First-principles data

With SevenNet-l3i5 (machine-learned potential), we obtain for YSeO (space group Cmce) a lowest Γ-point phonon frequency excluding acoustic modes (imaginary reported as negative) of 77.20 cm-1. With SevenNet-l3i5 (machine-learned potential), we obtain for zinc-blende BeSe ((111) in-plane biaxial strain of +1.2%) a lowest Γ-point phonon frequency excluding acoustic modes (imaginary reported as negative) of 457.2 cm-1. With DFT-PBEsol, we obtain for AgGaTe₂ (space group I4̄2d) ((110) in-plane biaxial strain of +1.5%) a lowest Γ-point phonon frequency excluding acoustic modes (imaginary reported as negative) of 33.14 cm-1. Calculations on ScNi₅ (space group F4̄3m) ((111) in-plane biaxial strain of +1.6%) with DFT-r2SCAN yield a lowest Γ-point phonon frequency excluding acoustic modes (imaginary reported as negative) of 99.55 cm-1.